Calculated properties

According to r²SCAN, RhPdSb4 (No. 14) has a density of states at the Fermi energy including spin-orbit interaction of 0.47 per eV per atom.
At the r²SCAN level, LaNi2B2 (No. 15) shows a La 5d orbital occupancy per atom of 2.2, a La 5d-band center vs. EF (occupied states) of -3.08 eV, a La 4f orbital occupancy per atom of 0.2, a La 4f-band center vs. EF (occupied states) of -2.25 eV, a Ni 3d orbital occupancy per atom of 8.7 and a Ni 3d-band center vs. EF (occupied states) of -2.51 eV.
According to r²SCAN+rVV10 shifted to the HSE06 gap, CaAcPS (No. 160) has a RI at 589 nm (polarization ⊥ c) of 3.23 and a RI at 589 nm (along c) of 3.34.
At the r²SCAN+U shifted to the HSE06 gap level, Ba2CuZnCr2F14 (No. 15) shows a RI at 589 nm (vibration direction 11° from a) of 1.55, a b-axis refractive index at 589 nm of 1.56 and a refractive index n for 589 nm light polarised at 12° to the c axis of 1.56.
At the r²SCAN+rVV10 level, RbGaPaBr6 (No. 163) shows a cell volume per atom of 39.0 Å3/atom.
According to r²SCAN, Sc10Sn4N3 (No. 139) has a cell volume per atom of 18.8 Å3/atom.
According to r²SCAN+U+rVV10 shifted to the HSE06 gap, RbCoFe2Br8 (P1) has a refractive index n for 589 nm light polarised at 24° to the c axis of 2.06, a real part of the refractive index at 589 nm with the electric field 53° off the b axis of 2.08 and a RI at 589 nm (vibration direction 44° from a) of 2.12.
At the r²SCAN+rVV10 shifted to the HSE06 gap level, SrAgTeI (No. 166) shows a calculated E_onset − Eg of 0.02 eV, a direct optical absorption onset E_onset at 10 μm⁻¹ of 3.18 eV, a direct contribution to the absorption coefficient at 589 nm of 0.00 per μm and a maximum theoretical PV efficiency for a 0.5-micrometer-thick absorber (direct absorption only) of 9.7 %.
At the r²SCAN level, TlInGa2Cl8 (P-3) shows a r2SCAN-calculated gap in the absence of spin-orbit effects of 3.98 eV.
At the r²SCAN level, CaMg4Ga2 (P42/mnm) shows a DOS at the Fermi level of 0.44 per eV per atom.
At the r²SCAN level, La6GaSn (P4/mmm) shows an ωp of 3.63 eV, a root-mean-square Fermi velocity of 3.67 ×10⁵ m/s, an interconnect figure of merit ρλ of 14.8 ×10⁻¹⁶ Ω m² and a transport spin polarisation of 1 %.
According to r²SCAN+U shifted to the HSE06 gap, FrCe(SO4)2 (No. 147) has a zero-frequency electronic refractive index of 1.52, an electronic dielectric constant of 2.32, an index of refraction at 589 nm of 1.53, a long-wavelength birefringence of 0.014, a refractive-index anisotropy at 589 nm of 0.015 and an Abbe number Vd of 84.